Calculations on LaPd6Si3 (P42_12, No. 90) with r2SCAN yield a formation energy of -0.62 eV per atom.
Calculations on Cu2NbO4F (Pma2, No. 28) with r2SCAN yield a formation energy of -1.85 eV per atom.
Calculations on Ba5Mn2Cu2Al2As6Te2 (I-4m2) with r2SCAN yield a formation energy of -1.09 eV per atom.
With r²SCAN+rVV10, we obtain for CsPbBSe3 (P63/mmc) a formation energy of -0.62 eV per atom.
Calculations on CsInPo2 (I4/mcm, No. 140) with r²SCAN+rVV10 yield a formation energy of -0.75 eV per atom.
With r2SCAN, we obtain for Zn2V2O7 (P-1, No. 2) a formation energy of -2.23 eV per atom.
With r2SCAN, we obtain for MgCo3Zn2 (P4/mmm) a formation energy of 0.00 eV per atom.
With r²SCAN+rVV10, we obtain for SiTe3 (I4/mcm) a formation energy of 0.22 eV per atom.
Calculations on Ta2NbO8 (C2) with r2SCAN yield a formation energy of -2.84 eV per atom.
Calculations on Ba2Sc2Te5 (Immm, No. 71) with r2SCAN yield a formation energy of -1.73 eV per atom.
With r2SCAN, we obtain for Mg2Al2O5 (P-1) a formation energy of -3.14 eV per atom.
Calculations on CaCu2ZnO4 (P42/mmc) with r2SCAN yield a formation energy of -1.52 eV per atom.
With r²SCAN+rVV10, we obtain for Sn3Sb4 (P-43m, No. 215) a formation energy of 0.04 eV per atom.
Calculations on TiCoZnSb2 (Pm, No. 6) with r²SCAN+rVV10 yield a formation energy of -0.36 eV per atom.
Calculations on half-Heusler ScNiSb with r2SCAN yield a formation energy of -0.99 eV per atom.
With r²SCAN+rVV10, we obtain for CoGaSb2 (P2_12_12_1, No. 19) a formation energy of -0.09 eV per atom.